PBEsol predicts that IrNiSi2 (space group Pmn2_1) (ε_biax = +3% in the (001) plane, all other strains zero) has an electronic density of states near the Fermi level (within about 0.2 eV) of 0.186 states/eV per atom, a strain-induced change in total energy of 33.29 meV atom⁻¹ and an average in-plane normal stress (+ tensile, − compressive) of 12.72 GPa. PBE+SOC gives Al4P2AsSb (space group P-42m) a hole effective mass (harmonic mean over directions) of 0.235 m₀.